{"compound": "calcium tin oxide Ca₂SnO₄", "space_group": "Imma", "system": "Pb_Sn, 1/4 substitution", "method": "r²SCAN", "substitution energy [eV]": 2.52}
{"compound": "BaV3O8", "space_group": "R-3", "method": "GGA-PBEsol", "density of states within about 0.4 eV of the Fermi level [states/eV per atom]": 0.341, "spin polarisation near the Fermi level [%]": 88.65, "largest spin moment on one atom [μB]": 0.728}
{"compound": "BaSrMgIn intermetallic", "space_group": "F4̄3m", "system": "Ag_Mg, 1/8 substitution", "method": "r²SCAN", "lattice constant a [Å]": 8.376, "mean distance from the doped site to its 8 nearest neighbours [Å]": 3.513, "change in volume per atom [%]": -1.088}
{"compound": "Zr₃Co₂Ga₄ intermetallic", "space_group": "P6̄", "system": "Mn_Co (next to 3 Ga and 6 Zr), 1/6 substitution", "method": "GGA-PBEsol", "substitution energy [eV]": 0.74}